Compound  Space group  System  Functional  Remark  Surface energy [J/m²]
HfZrNb2N4  P3m1  (11-20) surface, 7.6 Å film  PBEsol  -  2.73
(100)-oriented Pd6CuAs surface  I4/mmm, tetragonal  10.1 Å slab  r2SCAN+rVV10  -  1.70
FePTe  P21/c  (001) surface, 13.7 Å film  PBEsol  -  1.27
(010)-oriented InSbTe4 surface  C2/m, monoclinic  6.5 Å slab  MACE-MPA-0 (machine-learned potential)  -  0.23
(010)-oriented Ca6O5F surface  C2/m, monoclinic  15.2 Å slab  HSE06  doubtful: it includes the strain energy of another functional's geometry  0.84
RbCu2I3  Pnma  (100) surface, 13.9 Å film  r²SCAN  -  0.09
(101)-oriented Pd3ZnIn2 surface  P4/mmm, tetragonal  9.0 Å slab  PET-MAD-S 1.6 (machine-learned potential)  -  1.29
(100)-oriented Ti2NiAl surface  I4/mmm, tetragonal  8.2 Å slab  PBEsol  -  1.96
NaO  Cmce  (110) surface, 4.3 Å film  r²SCAN  -  0.61
(110)-oriented D03 Ta3W surface  -  4.6 Å slab  PET-OMat-S (machine-learned potential)  -  2.40
Ti6RhNi5  C2/m  (100) surface, 12.7 Å film  MACE-MPA-0 (machine-learned potential)  -  1.83
Fe2Ir3Zn  P4/mmm  (101) surface, 7.8 Å film  PBEsol  -  2.66